Calculated properties

Within transition-state theory on r2SCAN+rVV10, the reaction In-O + NH3 → In-NH2 + H-O of one molecule with one In-O bond in amorphous In2O3 (at one 2.21 Å bond picked for a low transition state, with the attacked In bonded to 5 O, and the leaving O to 4 In at angles of 86°, 94° and 146° to the bond) (remark: not checked against measurements; a learned potential made the glass; other bonds change too; may be several orders of magnitude too high; the search is unsure in glasses with a metal; counted from a lower form of the glass; no tunnelling or back reaction) is found to have a lg r at 25 °C (reaction frequency r per bond in s⁻¹, gas uptake equilibrated at 1 bar) of -8.9. The reaction In-O + NH3 → In-NH2 + H-O of one molecule with one In-O bond in InGaZnO4 in non-crystalline form (a single bond of length 2.09 Å selected for low TS energy, target In bound to 5 O, departing O bound to 1 Zn plus 2 In at 93° and 132° from the bond) was studied in transition-state theory on r2SCAN+rVV10 (remark: not checked against measurements; a learned potential made the glass; other bonds change too; may be several orders of magnitude too high; the search is unsure in glasses with a metal; rough, as the saddle's unstable mode wasn't resolved; includes a lasting rearrangement of the glass; a higher saddle may lie on the way; no tunnelling or back reaction), where its lg r at 25 °C (reaction frequency r per bond in s⁻¹, gas uptake equilibrated at 1 bar) equals -8.0. Within transition-state theory on r2SCAN+rVV10, the reaction Si-H + H2S → Si-SH + H2 of one molecule with one Si-H bond in hydrogenated amorphous silicon, with 10% H (modelled as H12Si108) (at one 1.5 Å bond picked for a low product, with the attacked Si bonded to 1 H and 3 Si, and the leaving H to 1 Si) (remark: not checked against measurements; a learned potential made the glass; other bonds change too; some cells of the glass have a lower form; no tunnelling or back reaction) is found to have a lg r at 400 °C (reaction frequency r per bond in s⁻¹, gas uptake equilibrated at 1 bar) of -5.8 and a lg r at 900 °C (reaction frequency r per bond in s⁻¹, gas uptake equilibrated at 1 bar) of -0.8. The reaction Hf-O + H2S → Hf-SH + H-O of one molecule with one Hf-O bond in HfSiO4 in non-crystalline form (for one 1.97 Å Hf–O bond selected for low product energy, attacked Hf coordinated by 6 O, leaving O by 2 Hf, Hf–O–Hf angle 107°) was studied in transition-state theory on r2SCAN+rVV10 (remark: not checked against measurements; a learned potential made the glass; other bonds change too; may be several orders of magnitude too high; the search is unsure in glasses with a metal; the attacked bond doesn't fully break; no tunnelling or back reaction), where its lg r at 25 °C (reaction frequency r per bond in s⁻¹, gas uptake equilibrated at 1 bar) equals -1.5.